First-principles data

PET-OMat-S (machine-learned potential) run on AlGa2 in I4/mmm, #139 finished: E_form = 0.04 eV/atom
PBEsol run on Co4NbTa in R-3m, #166, ferromagnetic order finished: E_form = -0.23 eV/atom
rSCAN run on PC2N in P222_1, #17 (remark: doubtful: it includes the strain energy of another functional's geometry) finished: E_form = 0.94 eV/atom
PBEsol run on MnNiBr4 in P4/nbm finished: E_form = -0.42 eV/atom
r2SCAN run on ZnMgO2 in Fd-3m, #227 finished: E_form = -2.30 eV/atom
r2SCAN run on CuAgIrPt in P3m1, #156 (remark: doubtful: it includes the strain energy of another functional's geometry) finished: E_form = 0.15 eV/atom
PBE run on CuGeO2 in Cmc2_1, #36 finished: E_form = -0.78 eV/atom
SevenNet-l3i5 (machine-learned potential) run on Sb2Se2Te in R3m (remark: doubtful: it includes the strain energy of another functional's geometry) finished: E_form = -0.21 eV/atom